A Cl-for-O substitution (Cl_O) in MoTiBa2O6 (space group I4/mmm, #139) (on 1 of 18 sublattice sites) was studied in r²SCAN+rVV10, where its density of states within about 0.4 eV of the Fermi energy equals 0.393 states/eV per atom.
Within hybrid DFT (HSE06), a vanadium-for-Co substitution in D019 Co3W (space group P63/mmc, #194) (on 1 of 18 sublattice sites) (remark: doubtful: it includes the strain energy of another functional's geometry) is found to have a substitution energy E_sub of -0.5 eV.
A 2D sheet of BiMgSrI (space group R-3m, #166) (layer count 1) was studied in rVV10, where its cleavage energy equals 0.2 J/m2.
An Al-for-Fe substitution (Al_Fe) in NiCo2FeB4 (space group Pm, #6) (on 1 of 4 sublattice sites) was studied in PBEsol+DMFT, where its maximum dynamically screened moment of a d shell in the paramagnetic state equals 0.285 μB and its max. d-shell μ_inst equals 1.736 μB.
A Ga-for-Al substitution (Ga_Al) in Al2AsSb (space group I-42d, #122) (3.12% Ga doping) was studied in hybrid DFT (HSE06), where its calculated largest eigenvalue gap in the neighborhood of the Fermi level equals 1.840 eV and its calculated HOMO-LUMO gap equals 1.840 eV.
Within DFT (r2SCAN), Zr4Ta2Si3C2 (space group C2) is found to have a bulk modulus K of 130 GPa.
The (010) surface of CaRh2B2 (space group Fddd) (9.2 Å film) was studied in DFT (r2SCAN), where its mean nearest-neighbour distance equals 2.182 Å, its film thickness measured between the outermost atomic centers equals 7.737 Å and its minimum interatomic distance equals 1.944 Å.
Within SevenNet-0 (machine-learned potential), Sc3TeSe (space group P21/m) is found to have a bulk modulus K of 71 GPa.